Relaxed structures from a DFT study of Pd on Ga's site in GaAs (F-43m)

They can include metastable forms and reference structures, such as a clean host or a free molecule. Learned potentials proposed many of the starting structures, and made any amorphous part.

A periodic cell (As128Ga127Pd, charge +1), relaxed in r2SCAN:
256
Lattice="-11.3357 11.3357 11.3357 11.3357 -11.3357 11.3357 11.3357 11.3357 -11.3357" pbc="T T T"
Ga 8.577 11.338 -8.576
As 9.935 9.913 -7.111
As 7.13 12.754 -7.13
Ga 5.666 5.666 -5.666
Ga 8.508 8.5 -5.682
Ga 14.16 8.502 -5.678
Ga 5.698 11.331 -5.698
As 4.258 7.099 -4.258
As 9.919 7.082 -4.257
As 7.099 9.921 -4.263
As 12.747 9.919 -4.26
As 4.274 12.747 -4.273
As 7.078 4.248 -4.247
As 4.248 18.412 -4.248
Ga 5.657 2.835 -2.824
Ga 11.333 2.83 -2.827
Ga 17.018 2.836 -2.828
Ga 2.837 5.694 -2.836
Ga 8.499 5.668 -2.834
Ga 14.17 5.668 -2.836
Ga 5.677 8.51 -2.84
Ga 11.336 8.499 -2.839
Ga 2.848 11.334 -2.848
Ga 8.512 11.335 -2.84
Ga 5.681 14.156 -2.843
Ga 2.848 16.963 -2.849
As 7.075 1.418 -1.412
As 12.756 1.418 -1.412
As 18.448 1.424 -1.4
As 4.259 4.283 -1.423
As 9.917 4.252 -1.416
As 15.593 4.254 -1.417
As 1.421 7.11 -1.421
As 7.091 7.095 -1.421
As 12.752 7.084 -1.419
As 4.261 9.926 -1.422
As 9.923 9.919 -1.421
As 1.424 12.745 -1.424
As 7.096 12.748 -1.42
As 4.262 15.563 -1.421
As 1.427 18.362 -1.428
As 1.35 1.506 -1.347
Ga 5.652 0.001 0
Ga 11.336 0 0
Ga 17.02 0 0
Pd 22.66 0 -0.001
Ga 8.497 2.837 -0.001
Ga 14.175 2.837 0
Ga 2.835 2.897 0.014
Ga 0 5.707 0
Ga 5.676 5.688 0.007
Ga 11.336 5.668 0
Ga 2.841 8.518 0
Ga 8.509 8.506 0.002
Ga 14.162 8.507 -0.002
Ga 0 11.336 0
Ga 5.679 11.336 0
Ga 2.841 14.154 0
Ga 0 16.965 -0.001
Ga 5.677 16.984 -0.008
Ga 2.835 19.774 -0.013
As 1.35 21.167 1.347
As 4.225 1.425 1.401
As 9.915 1.417 1.412
As 15.597 1.418 1.411
As -1.349 1.514 1.355
As 1.427 4.31 1.428
As 7.079 4.254 1.417
As 12.755 4.252 1.416
As -1.421 7.11 1.421
As 4.262 7.109 1.42
As 9.919 7.084 1.419
As 1.424 9.927 1.424
As 7.096 9.924 1.42
As 12.748 9.919 1.42
As -1.424 12.745 1.424
As 4.261 12.746 1.422
As 1.42 15.562 1.421
As 7.092 15.577 1.42
As -1.426 18.363 1.426
As 4.259 18.389 1.423
Ga 2.759 0.001 2.759
Ga 8.495 0.001 2.824
Ga 14.177 0 2.824
Ga 5.654 2.837 2.828
Ga 11.338 2.829 2.825
Ga 17.014 2.835 2.824
Ga 0.012 2.903 2.84
Ga -2.837 5.695 2.837
Ga 2.848 5.709 2.849
Ga 8.502 5.668 2.836
Ga 14.172 5.668 2.834
Ga 0 8.519 2.841
Ga 5.681 8.516 2.843
Ga 11.335 8.499 2.838
Ga -2.848 11.334 2.848
Ga 2.848 11.338 2.848
Ga 8.511 11.337 2.84
Ga 0 14.154 2.841
Ga 5.676 14.162 2.84
Ga -2.848 16.964 2.848
Ga 2.836 16.978 2.837
Ga -0.013 19.776 2.834
As 7.078 -4.247 4.246
As 12.756 -4.241 4.244
As 4.205 -1.416 4.205
As 9.915 -1.412 4.24
As 15.6 -1.415 4.237
As 1.4 1.425 4.225
As 7.072 1.415 4.237
As 12.756 1.412 4.239
As 9.915 4.24 4.242
As 15.593 4.248 4.247
As 4.248 4.26 4.248
As -4.248 18.413 4.248
As -1.424 4.287 4.263
As -4.258 7.099 4.258
As 1.42 7.109 4.263
As 7.089 7.088 4.257
As 12.752 7.082 4.256
As -1.422 9.926 4.262
As 4.273 9.925 4.273
As 9.924 9.919 4.26
As -4.274 12.747 4.274
As 1.422 12.746 4.262
As 7.099 12.751 4.263
As -1.421 15.564 4.262
As 4.258 15.574 4.258
As 1.423 18.39 4.259
Ga 5.637 0.005 5.637
Ga 5.665 -5.665 5.665
Ga 11.328 -5.647 5.659
Ga 8.492 -2.82 5.654
Ga 14.176 -2.826 5.659
Ga 0 0.001 5.653
Ga 11.336 0 5.656
Ga -2.824 2.835 5.658
Ga 2.828 2.837 5.654
Ga 8.496 2.826 5.659
Ga 14.179 2.821 5.654
Ga 11.343 5.645 5.656
Ga -5.665 5.666 5.665
Ga 0.007 5.691 5.679
Ga 5.67 5.67 5.67
Ga -2.84 8.51 5.677
Ga 2.843 8.516 5.681
Ga 8.511 8.501 5.677
Ga 14.164 8.499 5.681
Ga -5.699 11.331 5.699
Ga 0 11.336 5.679
Ga 5.698 11.341 5.698
Ga -2.843 14.156 5.682
Ga 2.84 14.162 5.677
Ga -0.008 16.984 5.676
As 7.088 -7.076 7.088
As 12.758 -7.053 7.077
As 4.247 -4.247 7.078
As 9.915 -4.227 7.073
As 7.062 -1.41 7.062
As 12.758 -1.409 7.074
As -1.411 1.418 7.075
As 4.237 1.415 7.072
As 9.914 1.41 7.074
As -4.247 4.248 7.079
As 7.077 4.237 7.077
As 12.756 4.228 7.073
As 1.417 4.254 7.079
As 9.912 7.049 7.072
As -1.421 7.097 7.093
As 4.257 7.088 7.089
As -4.264 9.921 7.099
As 1.42 9.924 7.096
As 7.13 9.918 7.129
As 12.736 9.911 7.11
As -1.42 12.748 7.096
As -7.131 12.753 7.131
As 4.264 12.751 7.099
As 1.42 15.577 7.091
Ga 11.322 -8.439 8.501
Ga 8.487 -5.628 8.487
Ga 5.654 -2.82 8.492
Ga 11.336 -2.817 8.494
Ga 2.824 0.001 8.495
Ga 8.488 0.002 8.487
Ga 0 2.837 8.497
Ga 5.659 2.826 8.496
Ga 11.336 2.818 8.494
Ga 8.499 5.642 8.498
Ga -2.834 5.668 8.5
Ga 2.836 5.668 8.502
Ga 11.348 8.433 8.494
Ga -5.682 8.499 8.507
Ga 0.002 8.507 8.51
Ga 5.678 8.501 8.511
Ga -2.84 11.335 8.511
Ga 2.841 11.337 8.511
Ga -8.577 11.335 8.577
Ga 8.577 11.334 8.575
As 9.909 -7.027 9.909
As 7.073 -4.227 9.915
As 4.24 -1.412 9.916
As 9.912 -1.408 9.911
As 1.412 1.418 9.915
As 7.074 1.41 9.914
As 4.244 4.241 9.915
As 9.915 4.226 9.915
As -1.416 4.252 9.917
As -4.257 7.083 9.919
As 1.419 7.084 9.919
As 7.075 7.052 9.912
As -7.11 9.911 9.935
As -1.421 9.919 9.924
As 4.261 9.919 9.924
As 9.987 9.821 9.979
Ga 8.499 -8.436 11.325
Ga 5.658 -5.646 11.328
Ga 8.494 -2.817 11.336
Ga 0 0 11.336
Ga 5.657 0 11.336
Ga -2.827 2.83 11.333
Ga 2.826 2.83 11.338
Ga 8.494 2.818 11.336
Ga 5.658 5.647 11.343
Ga 0 5.668 11.336
Ga 8.5 8.438 11.347
Ga -2.839 8.5 11.336
Ga 2.839 8.5 11.335
As -4.261 9.919 12.747
As 1.421 9.919 12.748
As 7.113 9.913 12.736
As 7.075 -7.051 12.759
As 4.243 -4.24 12.756
As 7.074 -1.409 12.757
As -1.412 1.418 12.756
As 4.24 1.412 12.756
As 7.074 4.228 12.756
As 1.416 4.252 12.754
As -1.419 7.084 12.752
As 4.257 7.083 12.753
Ga 5.659 -2.825 14.176
Ga 2.824 0 14.176
Ga 0.001 2.837 14.174
Ga 5.654 2.821 14.179
Ga -2.836 5.669 14.169
Ga 2.834 5.668 14.172
Ga -5.679 8.502 14.16
Ga -0.002 8.506 14.162
Ga 5.683 8.5 14.163
As 4.237 -1.414 15.599
As 1.411 1.418 15.596
As 4.247 4.248 15.593
As -1.417 4.254 15.592
Ga 0 0 17.019
Ga -2.828 2.837 17.017
Ga 2.824 2.835 17.014
As -1.401 1.424 18.446

A periodic cell (As128Ga127Pd, charge +1, net moment 2 μB), relaxed in HSE06:
256
Lattice="-11.3671 11.3671 11.3671 11.3671 -11.3671 11.3671 11.3671 11.3671 -11.3671" pbc="T T T"
As 9.951 12.744 -9.902
Ga 11.333 8.567 -8.547
As 7.101 7.106 -7.102
As 12.786 7.137 -7.128
As 9.935 9.954 -7.088
As 7.085 12.795 -7.086
Ga 5.68 5.681 -5.68
Ga 11.359 5.701 -5.697
Ga 8.515 8.519 -5.671
Ga 5.67 11.36 -5.67
Ga 8.524 14.208 -5.676
As 7.107 4.264 -4.264
As 12.786 4.276 -4.275
As 4.259 7.099 -4.259
As 9.946 7.107 -4.259
As 7.098 9.945 -4.255
As 4.256 12.79 -4.255
Ga 11.366 2.849 -2.849
Ga 17.043 2.844 -2.846
Ga 2.839 5.677 -2.835
Ga 8.525 5.681 -2.838
Ga 14.206 5.687 -2.845
Ga 5.678 8.521 -2.835
Ga 11.367 8.526 -2.837
Ga 2.837 11.365 -2.836
Ga 8.522 11.367 -2.836
Ga 5.681 14.21 -2.839
Ga 2.843 17.055 -2.845
As 7.113 1.421 -1.423
As 12.786 1.424 -1.426
As 4.266 4.257 -1.423
As 9.949 4.264 -1.421
As 15.627 4.262 -1.422
As 1.419 7.099 -1.418
As 7.103 7.102 -1.42
As 12.789 7.105 -1.419
As 4.259 9.945 -1.418
As 9.944 9.946 -1.419
As 1.419 12.79 -1.418
As 7.1 12.79 -1.418
As 4.258 15.635 -1.42
Ga 5.698 0.002 0
Ga 11.368 0 0
Ga 17.038 -0.002 0.002
Pd 22.717 0.014 -0.012
Ga 2.855 2.833 0.017
Ga 8.531 2.842 0.001
Ga 14.204 2.842 -0.001
Ga 19.901 2.81 -0.006
Ga 0.004 5.676 0.004
Ga 5.685 5.681 0.007
Ga 11.368 5.684 0.001
Ga 17.057 5.673 -0.005
Ga 2.84 8.523 0.001
Ga 8.523 8.524 0.003
Ga -0.001 11.367 0
Ga 5.68 11.367 0.001
Ga 2.84 14.211 0
As 7.113 -1.42 1.422
As 12.786 -1.423 1.426
As 18.459 -1.421 1.425
As 1.425 -1.341 1.406
As 4.289 1.429 1.428
As 9.949 1.421 1.423
As 15.623 1.42 1.422
As 18.482 4.244 1.426
As 1.421 4.25 1.423
As 7.113 4.265 1.421
As 12.787 4.262 1.421
As -1.419 7.099 1.42
As 4.26 7.101 1.421
As 9.948 7.106 1.42
As 1.419 9.944 1.419
As 7.101 9.946 1.42
As -1.419 12.79 1.42
As 4.26 12.79 1.42
As 1.418 15.635 1.418
Ga 5.686 -2.834 2.838
Ga 11.366 -2.848 2.849
Ga 17.039 -2.847 2.848
Ga 8.532 0 2.846
Ga 14.204 -0.001 2.846
Ga 11.369 2.842 2.844
Ga 17.042 2.838 2.843
Ga -2.838 5.679 2.84
Ga 2.844 5.679 2.845
Ga 8.531 5.687 2.843
Ga 14.21 5.681 2.839
Ga 0.001 8.522 2.84
Ga 5.682 8.525 2.84
Ga 11.368 8.526 2.838
Ga -2.837 11.365 2.838
Ga 2.838 11.369 2.838
Ga 8.522 11.368 2.838
Ga 0 14.212 2.84
Ga 5.678 14.215 2.837
Ga 2.834 17.062 2.833
Ga 2.863 0.042 2.861
Ga 19.856 -0.015 2.873
Ga 0.008 2.835 2.855
Ga 5.702 2.853 2.854
As 7.103 -4.261 4.262
As 12.786 -4.275 4.274
As 4.267 -1.42 4.266
As 9.949 -1.423 4.268
As 15.623 -1.423 4.268
As 1.426 1.429 4.283
As 7.114 1.422 4.269
As 12.786 1.421 4.267
As -1.425 4.26 4.268
As 4.267 4.263 4.267
As 9.947 4.264 4.264
As 15.627 4.263 4.264
As -4.26 7.1 4.26
As 1.42 7.101 4.26
As 7.103 7.104 4.259
As 12.789 7.104 4.258
As -1.418 9.945 4.259
As 4.258 9.944 4.258
As 9.944 9.947 4.257
As -4.256 12.79 4.257
As 1.42 12.79 4.26
As 7.1 12.79 4.259
As -1.421 15.636 4.258
As 4.257 15.64 4.258
Ga 5.68 -5.68 5.681
Ga 2.838 -2.833 5.685
Ga 8.526 -2.843 5.686
Ga 14.203 -2.847 5.69
Ga 0 0.003 5.695
Ga 5.689 0.01 5.689
Ga 11.368 0 5.688
Ga 8.532 2.845 5.69
Ga 14.207 2.842 5.686
Ga 2.852 2.851 5.699
Ga -5.681 5.681 5.681
Ga 0.006 5.682 5.686
Ga 5.686 5.687 5.687
Ga 11.372 5.685 5.681
Ga -2.835 8.521 5.678
Ga 2.84 8.525 5.682
Ga 8.523 8.526 5.676
Ga -5.671 11.359 5.672
Ga 0.001 11.367 5.68
Ga 5.673 11.373 5.674
Ga -2.84 14.211 5.682
Ga 2.837 14.216 5.677
Ga 8.52 14.211 5.678
As 4.261 -4.26 7.102
As 9.946 -4.27 7.11
As 1.421 -1.419 7.111
As 7.106 -1.423 7.106
As 12.786 -1.423 7.109
As -1.423 1.421 7.111
As 4.267 1.422 7.113
As 9.949 1.422 7.109
As -4.264 4.264 7.108
As 1.421 4.264 7.112
As 7.106 4.265 7.106
As 12.787 4.267 7.106
As -7.101 7.105 7.101
As -1.42 7.102 7.104
As 4.258 7.103 7.103
As 9.94 7.106 7.098
As -4.253 9.945 7.098
As 1.419 9.946 7.101
As 7.09 9.938 7.091
As -7.087 12.793 7.089
As -1.418 12.79 7.1
As 4.257 12.791 7.1
As 9.943 12.777 7.099
As 7.102 15.627 7.104
Ga 8.526 -5.694 8.527
Ga 5.685 -2.843 8.525
Ga 11.366 -2.845 8.528
Ga 2.846 0 8.531
Ga 8.527 0.002 8.528
Ga 0.001 2.841 8.53
Ga 5.689 2.845 8.531
Ga 11.368 2.845 8.528
Ga -2.837 5.68 8.525
Ga 2.842 5.686 8.53
Ga 8.526 5.687 8.526
Ga -5.666 8.517 8.514
Ga 0.002 8.525 8.524
Ga 5.674 8.526 8.524
Ga 11.366 8.533 8.513
Ga -8.492 11.345 8.493
Ga -2.836 11.367 8.522
Ga 2.837 11.368 8.522
Ga 8.501 11.372 8.505
Ga -5.676 14.206 8.525
As 7.108 -4.27 9.946
As 4.267 -1.423 9.949
As 9.946 -1.423 9.947
As 1.422 1.421 9.949
As 7.108 1.422 9.949
As -1.42 4.262 9.949
As 4.263 4.264 9.947
As 9.946 4.268 9.947
As -4.256 7.105 9.946
As 1.419 7.105 9.948
As 7.098 7.107 9.94
As 12.781 7.116 9.941
As -7.081 9.949 9.934
As -1.418 9.946 9.945
As 4.256 9.947 9.945
As 9.936 9.956 9.933
As 7.096 12.78 9.945
As 9.952 -7.124 9.957
As -9.898 12.729 9.963
Ga -8.535 8.558 11.332
Ga 2.847 -2.845 11.366
Ga 8.527 -2.845 11.367
Ga -0.001 0 11.368
Ga 5.688 0 11.368
Ga -2.848 2.847 11.366
Ga 2.843 2.842 11.369
Ga 8.527 2.845 11.368
Ga -5.693 5.697 11.359
Ga 0.001 5.683 11.368
Ga 5.68 5.685 11.372
Ga 11.366 5.691 11.365
Ga -2.836 8.525 11.367
Ga 2.837 8.526 11.369
Ga 8.511 8.536 11.367
As 4.27 -4.271 12.787
As 1.424 -1.422 12.787
As 7.108 -1.423 12.786
As -1.425 1.424 12.787
As 4.266 1.422 12.787
As -4.272 4.273 12.787
As 1.42 4.262 12.788
As 7.106 4.267 12.788
As -7.121 7.131 12.786
As -1.419 7.103 12.79
As 4.257 7.104 12.79
As 9.941 7.118 12.778
Ga 5.689 -2.846 14.204
Ga 2.845 -0.001 14.205
Ga -0.001 2.841 14.206
Ga 5.685 2.842 14.208
Ga -2.844 5.686 14.207
Ga 2.838 5.68 14.211
Ga 8.522 5.69 14.21
As 4.267 -1.423 15.624
As 1.421 1.419 15.624
As -1.422 4.26 15.629
As 4.263 4.262 15.63
Ga 2.848 -2.847 17.04
Ga 0.002 -0.003 17.041
Ga 2.842 2.836 17.046
Ga -0.007 5.668 17.063
As 1.425 -1.424 18.46
As 1.424 4.236 18.491
Ga -0.013 2.801 19.913

A periodic cell (As128Ga127Pd, charge +1), relaxed in HSE06:
256
Lattice="-11.3671 11.3671 11.3671 11.3671 -11.3671 11.3671 11.3671 11.3671 -11.3671" pbc="T T T"
Ga 8.607 11.364 -8.607
As 7.157 12.788 -7.158
As 9.962 9.939 -7.131
Ga 5.68 5.681 -5.68
Ga 8.529 8.522 -5.698
Ga 14.197 8.525 -5.695
Ga 5.719 11.363 -5.719
As 7.095 4.259 -4.257
As 4.268 7.118 -4.269
As 9.945 7.102 -4.269
As 15.623 7.108 -4.271
As 7.118 9.948 -4.276
As 12.781 9.946 -4.273
As 4.288 12.781 -4.289
As 4.26 18.461 -4.26
Ga 2.858 11.366 -2.858
Ga 5.699 14.194 -2.852
Ga 2.859 17.004 -2.859
Ga 5.671 2.843 -2.83
Ga 11.364 2.838 -2.834
Ga 17.065 2.845 -2.837
Ga 2.843 5.712 -2.843
Ga 8.522 5.683 -2.842
Ga 14.208 5.684 -2.844
Ga 5.692 8.534 -2.848
Ga 11.367 8.522 -2.847
Ga 8.535 11.366 -2.848
As 7.093 1.421 -1.415
As 12.791 1.422 -1.415
As 18.498 1.428 -1.403
As 4.268 4.295 -1.426
As 9.943 4.264 -1.42
As 15.636 4.266 -1.421
As 1.424 7.133 -1.424
As 7.11 7.114 -1.424
As 12.787 7.103 -1.423
As 9.951 9.945 -1.424
As 4.274 9.954 -1.426
As 1.428 12.778 -1.429
As 7.116 12.782 -1.424
As 4.275 15.603 -1.425
As 1.432 18.402 -1.433
As 1.342 1.524 -1.339
Ga 5.668 0 0
Ga 11.367 0 0
Ga 17.065 0 0
Pd 22.727 0.001 0
Ga 8.52 2.845 0
Ga 14.213 2.845 0.001
Ga 2.846 2.915 0.025
Ga -0.001 5.729 0.001
Ga 5.691 5.705 0.008
Ga 11.367 5.684 0
Ga 2.85 8.544 0.001
Ga 8.532 8.529 0.002
Ga 14.2 8.529 -0.002
Ga -0.001 11.367 0
Ga 5.696 11.367 0
Ga 2.85 14.19 0
Ga -0.001 17.005 0
Ga 5.691 17.03 -0.008
Ga 2.845 19.82 -0.024
As -1.342 1.53 1.345
As 1.341 21.21 1.339
As 4.236 1.429 1.405
As 9.942 1.422 1.416
As 15.64 1.421 1.415
As 1.432 4.332 1.434
As 7.097 4.266 1.421
As 12.79 4.264 1.42
As -1.425 7.133 1.425
As 4.275 7.131 1.425
As 9.946 7.103 1.423
As 12.782 9.946 1.425
As 1.428 9.956 1.429
As 7.116 9.952 1.425
As -1.43 12.778 1.429
As 4.274 12.78 1.427
As 1.424 15.601 1.425
As 7.11 15.62 1.425
As -1.434 18.403 1.433
As 4.268 18.439 1.426
Ga 2.758 0.005 2.759
Ga 8.518 0.001 2.831
Ga 14.215 -0.001 2.831
Ga 5.669 2.846 2.838
Ga 11.369 2.838 2.834
Ga 17.062 2.843 2.831
Ga 0.022 2.917 2.849
Ga -2.844 5.712 2.844
Ga 8.525 5.684 2.845
Ga 14.211 5.683 2.842
Ga 11.366 8.522 2.847
Ga 8.535 11.369 2.849
Ga 5.692 14.201 2.849
Ga 2.843 17.023 2.843
Ga -0.024 19.822 2.844
Ga 2.859 5.73 2.86
Ga 0 8.544 2.85
Ga 5.699 8.54 2.853
Ga -2.859 11.366 2.859
Ga 2.858 11.368 2.859
Ga -0.001 14.19 2.85
Ga -2.86 17.004 2.86
As 4.208 -1.42 4.209
As 15.643 -1.419 4.248
As 1.403 1.429 4.236
As 7.09 1.419 4.248
As 7.095 -4.259 4.257
As 12.791 -4.253 4.257
As 9.942 -1.415 4.251
As 12.791 1.415 4.25
As -1.427 4.297 4.271
As 4.26 4.273 4.261
As 9.942 4.252 4.256
As 15.637 4.259 4.257
As -4.27 7.118 4.27
As 1.424 7.131 4.276
As 7.109 7.108 4.271
As 12.788 7.102 4.27
As 9.951 9.946 4.274
As -1.427 9.954 4.275
As 4.288 9.953 4.289
As -4.29 12.781 4.289
As 1.426 12.78 4.275
As 7.118 12.786 4.277
As -1.426 15.603 4.276
As 4.268 15.616 4.269
As 1.425 18.44 4.268
As -4.261 18.461 4.26
Ga 5.647 0.005 5.648
Ga 5.68 -5.681 5.68
Ga 11.358 -5.663 5.676
Ga 8.514 -2.827 5.668
Ga 14.215 -2.833 5.675
Ga -0.001 0 5.669
Ga 11.367 0 5.671
Ga -2.831 2.843 5.672
Ga 2.837 2.846 5.67
Ga 8.518 2.833 5.675
Ga 14.219 2.827 5.668
Ga -5.681 5.681 5.681
Ga 0.007 5.706 5.693
Ga 5.686 5.686 5.687
Ga 11.374 5.662 5.674
Ga -2.849 8.534 5.693
Ga 2.852 8.54 5.7
Ga 8.536 8.524 5.695
Ga 14.204 8.522 5.698
Ga -5.72 11.363 5.72
Ga -0.001 11.367 5.696
Ga 5.718 11.372 5.719
Ga -2.853 14.194 5.7
Ga 2.848 14.201 5.693
Ga -0.009 17.03 5.692
As 7.106 -7.094 7.107
As 12.793 -7.073 7.1
As 9.941 -4.236 7.092
As 7.077 -1.414 7.078
As 12.793 -1.413 7.093
As -1.416 1.422 7.094
As 4.247 1.419 7.091
As 9.94 1.413 7.093
As 7.097 4.249 7.098
As 12.791 4.236 7.091
As -4.258 4.259 7.097
As 1.421 4.266 7.098
As -1.425 7.115 7.112
As 4.27 7.108 7.11
As 9.94 7.07 7.097
As -4.277 9.948 7.119
As 12.77 9.938 7.131
As 1.424 9.952 7.117
As -1.425 12.783 7.117
As 4.276 12.786 7.119
As 1.424 15.621 7.111
As 7.157 9.946 7.158
As -7.159 12.788 7.159
Ga 11.343 -8.454 8.523
Ga 8.507 -5.637 8.508
Ga 5.667 -2.827 8.515
Ga 11.366 -2.823 8.517
Ga 2.83 0.001 8.519
Ga 8.508 0.001 8.509
Ga -0.001 2.845 8.521
Ga 5.674 2.833 8.519
Ga 11.367 2.823 8.517
Ga -2.842 5.683 8.523
Ga 2.844 5.684 8.526
Ga 8.523 5.655 8.524
Ga -5.698 8.522 8.53
Ga 0.002 8.53 8.534
Ga 5.694 8.524 8.537
Ga 11.389 8.45 8.519
Ga -2.849 11.366 8.536
Ga 2.848 11.369 8.536
Ga -8.609 11.363 8.609
Ga 8.607 11.37 8.608
As 9.934 -7.036 9.935
As 7.091 -4.236 9.942
As 4.249 -1.415 9.943
As 9.937 -1.411 9.938
As 1.415 1.422 9.943
As 7.092 1.413 9.941
As 9.942 4.234 9.943
As -1.421 4.264 9.944
As 4.255 4.253 9.943
As -4.27 7.102 9.946
As 1.423 7.103 9.947
As 7.097 7.071 9.941
As 10.025 9.837 10.023
As -7.131 9.938 9.963
As -1.425 9.946 9.952
As 4.273 9.946 9.953
Ga 8.52 -8.452 11.345
Ga 5.674 -5.662 11.359
Ga 8.516 -2.823 11.367
Ga -0.001 0 11.367
Ga 5.67 0 11.367
Ga -2.835 2.838 11.365
Ga 2.833 2.838 11.37
Ga 8.516 2.823 11.368
Ga -0.001 5.684 11.367
Ga 5.674 5.662 11.375
Ga -2.847 8.522 11.368
Ga 2.846 8.522 11.367
Ga 8.52 8.452 11.39
As 7.097 -7.071 12.794
As 4.255 -4.252 12.792
As 7.092 -1.413 12.794
As -1.416 1.422 12.792
As 4.249 1.415 12.792
As 7.091 4.236 12.793
As 1.42 4.264 12.791
As -1.424 7.103 12.788
As 4.269 7.102 12.789
As -4.274 9.946 12.782
As 1.424 9.945 12.783
As 7.131 9.939 12.771
Ga 5.674 -2.833 14.216
Ga 2.83 -0.001 14.216
Ga 0 2.845 14.214
Ga 5.667 2.827 14.22
Ga -2.845 5.684 14.209
Ga 2.841 5.683 14.212
Ga -5.696 8.525 14.198
Ga -0.003 8.529 14.202
Ga 5.698 8.522 14.204
As 4.247 -1.419 15.644
As 1.414 1.421 15.641
As -1.422 4.265 15.637
As 4.256 4.259 15.639
Ga 0 0 17.066
Ga -2.838 2.845 17.065
Ga 2.83 2.843 17.063
As -1.405 1.428 18.499
